formula; space group; system; theory; remark; result; measured
monoclinic Cu3Sc2InO6; #12; -; r²SCAN; -; "shear modulus (Hill average) 43.62 GPa; Young's modulus (Hill average) 118.9 GPa; energy of mixing from CuInO2 and CuScO2 in the R-3m structure 19.68 meV/atom; Poisson's ratio (Hill average) 0.363; longitudinal speed of sound in a polycrystal 6.251 km/s; transverse speed of sound in a polycrystal 2.895 km/s"; -
(100)-oriented monoclinic Ni2Ge3O8 surface; #12; 14.1-Å-thick slab; rigid-ion Morse (force field); -; surface energy 0.93 J/m2; -
RbAu2AsS4; I222; (100) surface, 9.3 Å film; TPSS; -; ionization energy 5.49 eV; -
(11-20)-oriented trigonal MgPbSnSe3 surface; #156; 10.3-Å-thick slab; HSE06; -; ionization energy 4.78 eV; -
hexagonal Pt2Sn3; #194; point defect Sc_{Pt}, x_Sc = 8.33%; r²SCAN; doubtful: differences from other cells or methods may come from unequal k-meshes, smearings or other settings; density of states within about 0.4 eV of the Fermi level 0.348 states/eV per atom; -
(11-20)-oriented trigonal ordered Cs1.5Rb1.5Bi surface; #156; 6.4-Å-thick slab; r²SCAN; -; electron affinity 1.61 eV; -
Ti2WCu; P4/mmm; neutral O interstitial, 32-atom cell; mBEEF; -; density of states within about 0.4 eV of the Fermi level 0.884 states/eV per atom; -
Cs2S; Pnma; (010) surface, 13.2 Å film; r²SCAN; -; electron affinity 0.80 eV; -
hexagonal La2PdSi3; #191; point defect Pb_{Si}, 1 in every 12 substituted; PBEsol; -; substitution energy 1.53 eV; -
hcp Ni; P63/mmc; (10-11) surface, 7.5 Å film; TASK; -; work function 4.52 eV; Ni (Fm-3m): work function = 5.15 eV (clean metal electrode)
RuSi7Ge8; Cm; close pair; GFN1-xTB (tight binding); -; interaction energy of the pair (negative for attraction) -0.081 eV; -
rhombohedral Ga6AsP5; #146; -; MS2; -; volume 21.1 Å³/atom; -
Ba2La2ZnW2O12; R-3; Ta substituting for W, 1 in 4; r²SCAN+rVV10; -; "net spin moment of the cell 0.996 μB; largest spin moment on one atom 0.143 μB"; -
monoclinic Cu2ZrSSeTe; #12; -; HSE06; -; "lattice constant a 19.43 Å; lattice constant b 3.965 Å; lattice constant c 7.294 Å; density 5.464 g/cm³; mean distance to the nearest neighbour 2.454 Å; β of the conventional cell 98.71 °"; -
andalusite (Al2SiO5); -; point defect As_{Al} (5-fold site), 1 in every 16 substituted; DD-r²SCANH; -; "computed widest gap near the Fermi level 6.136 eV; computed gap between filled and empty levels 6.136 eV"; undoped Al2SiO5 (andalusite, Pnnm): band gap = 9.2 eV (300 K, normal-incidence specular reflectance)
tetragonal Au2CdO4; #88; -; r²SCAN; -; computed band gap 1.67 eV; -
Zr3Cr2N5; C2/m; -; r²SCAN; -; "density of states within about 0.2 eV of the Fermi level 0.342 states/eV per atom; spin polarisation near the Fermi level 9.62 %; largest spin moment on one atom 2.516 μB"; -
tetragonal TiCrCo2; #123; neutral point defect Co_{Ti}, 32 atoms per supercell; r²SCAN; doubtful; "density of states within about 0.4 eV of the Fermi level 0.462 states/eV per atom; spin polarisation near the Fermi level 51.00 %; net spin moment of the cell 37.3 μB; largest spin moment on one atom 2.496 μB"; -
monoclinic Pd7ZnAs2Te2; #12; point defect In_{Pd} (6-fold site), 1 in every 28 substituted; r²SCAN; -; substitution energy 0.39 eV; -
CoPtNi2Al4; P4mm; (110) surface, 6.1 Å film; PBEsol; -; work function 4.88 eV; -
(100)-oriented tetragonal Na5HCl4 surface; #139; 5.9-Å-thick slab; HSE06; -; surface energy 0.34 J/m2; -
tetragonal barium zirconium oxide; #140; point defect Y_{Zr}, 1 in every 8 substituted; r²SCAN; -; "lattice constant a 5.973 Å; lattice constant c 8.478 Å; mean distance from the doped site to its 6 nearest neighbours 2.214 Å; change in volume per atom 1.739 %"; -
triclinic ordered Sn3AsSe1.5S0.5; #2; neutral point defect Vac_{Se} (site 2 of 2), 36-atom cell, chemical potentials of the pure elements; PBEsol; -; formation energy 1.14 eV; -
orthorhombic Cr3CAs; #63; neutral point defect Vac_{C}, 30 atoms per supercell; PBEsol+DMFT; not the ground state; "largest lasting moment of a d shell in the paramagnet 0.865 μB; largest instantaneous moment of a d shell 2.177 μB"; -
rhombohedral MgSc4PtCu2; #166; -; BEEF-vdW; doubtful: it includes the strain energy of another functional's geometry; formation energy -0.45 eV/atom; -
tetragonal Zr3In2Al; #123; -; PBEsol; without LO-TO splitting; highest zone-center phonon frequency 300 cm-1; -
orthorhombic AgInTiS3; #63; -; LDA; -; computed band gap 0.00 eV; -
Y3Sn7; Cmmm; (010) surface, 13.1 Å film; HSE06; -; work function 3.98 eV; -
(100)-oriented tetragonal Pt2CuAl surface; #139; 4.0-Å-thick slab; SOGGA; -; surface energy 2.27 J/m2; -
rhombohedral Co3Pd2Ni3; #160; -; r²SCAN; -; formation energy 0.07 eV/atom; -
monoclinic RbGeBr2I; #11; -; HSE06; -; "lattice constant a 6.383 Å; lattice constant b 7.550 Å; lattice constant c 8.881 Å"; -
Mg2Zr2Ti; I4/mmm; -; PET-MAD-S 1.6 (machine-learned potential); -; formation energy 0.02 eV/atom; -